DFT results

Crystal  Space group  Case  observed  Method  Remark  Surface formation energy [J/m^2]
NbMoB  Cmcm  (010) surface  -  r2SCAN meta-GGA  -  3.5
monoclinic lithium metatitanate  -  (13-3) facet  -  r2SCAN meta-GGA  -  0.9
Sr2TiO4 (strontium orthotitanate)  P21/c  (010) facet  -  r2SCAN meta-GGA  -  0.8
Ta6Nb4Os2Au3  Cmmm  (010) facet  -  r2SCAN meta-GGA  -  2.5
NiAs-type RhBi  P63/mmc  (10-10) surface  -  r2SCAN meta-GGA  -  0.8
La3Sb  Pm-3m  (221) facet  -  r2SCAN meta-GGA  -  0.8
NaCuSe  P4/nmm  (001) facet  -  DFT (PBE)  -  0.2
Na2CuAs  Cmcm  (110) facet  -  r2SCAN meta-GGA  -  0.5
Zr4Re5Tc3  P-6m2  (10-11) surface  -  r2SCAN meta-GGA  -  2.9
Zr3Zn  Pm-3m  (100) facet  -  r2SCAN meta-GGA  -  1.7
Ta (tantalum)  Im-3m  (100) facet  Ta (bcc, Im-3m): mean surface energy = 2.8 J/m²  r²SCAN+rVV10  -  3.0
LaMgAl  Imma  (301) facet  -  r2SCAN meta-GGA  -  1.1
Pd2Al2Si  P-3m1  (01-12) facet  -  r2SCAN meta-GGA  -  1.2
ScBeB  P63/mmc  (11-22) facet  -  r2SCAN meta-GGA  -  2.2
Th2Ru3Ir3B4  Cmmm  (021) facet  -  r2SCAN meta-GGA  -  2.1
cubic BaF2  Fm-3m  (111) surface  surface energy = 0.28 J/m² (single crystal, (111) face, low temperature, cleavage)  r2SCAN meta-GGA  -  0.3
Ti3NbAl2  I4/mmm  (112) facet  -  r2SCAN meta-GGA  -  2.2
ZrCrSi  Pnma  (101) facet  -  r2SCAN meta-GGA  -  2.1
CaBiO2Cl  P21/m  (10-1) facet  -  r²SCAN+rVV10  -  0.5
CsCl-type ScCd  -  (211) facet  -  r2SCAN meta-GGA  -  1.3
CuGe2P3  Cc  (13-1) facet  -  r2SCAN meta-GGA  may be polar  0.9
ScMgIn  Cmmm  (010) facet  -  r2SCAN meta-GGA  -  0.9
cubic lead titanate  Pm-3m  (211) facet  -  r2SCAN meta-GGA  -  0.8
C15 ThRu2  -  (100) facet, alternative termination  -  r2SCAN meta-GGA  -  2.0
Bi2OCl2F2  C2/m  (10-1) facet  -  r²SCAN+rVV10  perhaps lowered by a distortion  0.2
Heusler YAu2In  Fm-3m  (100) surface  -  r2SCAN meta-GGA  -  1.2
Ti2MoAl  I4/mmm  (114) surface  -  r2SCAN meta-GGA  -  2.3
ScMgAl  Cmmm  (010) facet  -  r2SCAN meta-GGA  -  1.1
V4Al  I4/mmm  (001) surface  -  r2SCAN meta-GGA  -  2.1
CeRu2B2C  I4/mmm  (110) facet  -  r2SCAN meta-GGA  -  1.8
Zr3Tl  Pm-3n  (100) facet  -  r2SCAN meta-GGA  -  1.7
ZrIrP  Imm2  (101) surface  -  r2SCAN meta-GGA  -  2.1